Calculations on ordered Zn0.5Cd0.5SnO2 [Cm] (using the ZnSn2GeO4 cell parameters) with DFT-PBEsol (remark: doubtful) yield a hole mass (harmonic mean over directions) of 0.548 m_e.
With DFT-PBE, we obtain for Sn2Mn3Re3 [Pm] a magnetic moment of 1.0 μB per atom.
Calculations on Hf3Sr2BaO9 [P4/mmm] with DFT-HSE06 yield a calculated smallest direct gap of 5.567 eV.
Calculations on ZrPbSr2O6 [Fm-3m] with HSE06@PBE yield a calculated smallest direct gap of 4.502 eV.